DFT results

formula; space group; system; functional; remark; energy relative to the I-4 order [meV/atom]
Cd4SeSPo2; Ama2, #40; -; r2SCAN+D3(BJ)+SOC; doubtful: it includes the strain energy of another functional's geometry; 9.993
ZnGa2Po4; Aem2, #39; -; DFT-PBEsol; -; 5.511
AgCdSbS4; P1, #1; -; DFT-PBEsol; -; 70.52
MgZnSn2As4; Fmm2, #42; -; SevenNet-0 (machine-learned potential); -; -2.789
CuHg2GaSe4; Fmm2, #42; -; DFT-PBEsol; -; 12.44
Na2AgBiS4; P4/n, #85; ordered P-4 structure with 33% unlike-atom pairs; DFT-PBEsol; -; -26.44
Zn4SeSTe2; Aem2; -; Stillinger-Weber (force field); -; 1.328
Ag2InAsS4; Aem2, #39; -; M06-SX; doubtful: it includes the strain energy of another functional's geometry; -83.53